Computed values

aniline adsorbed on α-quartz SiO2(0001) with 9.7 geminal silanols per nm², molecular adsorption, coverage 0.70 nm⁻² / r2SCAN+rVV10 / shortest O-H···N hydrogen bond length, from surface H to acceptor N: 1.62 angstrom / largest adsorption-induced change in C-N bond length: 0.030 angstrom